Computed values

Crystal; Space group; Method; Remark; Enthalpy of mixing ΔH_mix from the P-4m2 end members ZnGeAs2 and CdGeAs2 [meV/atom]
Zn2CdGe3As6; C2; vdW-DF-cx; doubtful: it includes the strain energy of another functional's geometry; 4.663